| compound | system | functional | sum of the sphere-projected local magnetic moments on the SiI at 63.31 fs [Bohr magnetons] | sum of the sphere-projected local magnetic moments on the SiI at 73 fs [Bohr magnetons] |
|---|---|---|---|---|
| Si(111), with one H on each top Si atom, then modified (H replaced by I: 0.9 per nm²) | recoil ejection of SiI from the surface, kick along the outward normal to the group SiI as a whole, which has 3 Si-Si bonds to the surface and whose Si lies 2.49 Å below the highest atom, 1.15 nm² cell at 0 K, one trajectory after a recoil of 30.81 eV | r²SCAN molecular dynamics | 0.16 | 0.16 |